Simulation summary

Hf2Zr5C3N4 (Cm), neutral Zr vacancy (site 2 of 5), 42-atom cell; N12; DOS within ~0.4 eV of EF: 0.241 states/eV per atom
Al3OsU2 (P63/mmc); PBEsol; mean atomic volume: 17.6 Å³ per atom
LaMnSi (P4/nmm), (100) surface, 8.0 Å film; PBEsol; calculated energy gap: 0.00 eV
AgAu4La2Ge3 (P-4m2), neutral vacancy on the Ge sublattice (5-fold site), pure-element reservoirs, 30-atom supercell; r2SCAN+rVV10+SOC (remark: doubtful: it includes the strain energy of another functional's geometry); energy of formation: 0.96 eV
Ti8C3N4 (C2/m), P substitutional on C (site 2 of 2), 1 of 6 replaced; r2SCAN; DOS within ~0.4 eV of EF: 0.368 states/eV per atom
AgAuPt2Sc4 (R-3m), neutral Pt on the Au site, 32-atom host supercell; r2SCAN; DOS within ~0.4 eV of EF: 0.655 states/eV per atom
RhTaP (010) surface (Pnma), d_slab = 5.6 Å; r2SCAN; E_surf: 2.25 J/m²
Mo5Ti2 (R-3m), Pb substitutional on Mo (site 2 of 3), 1 of 20 replaced; vdW-DF-cx (remark: doubtful: it includes the strain energy of another functional's geometry); energy of substitution: 1.99 eV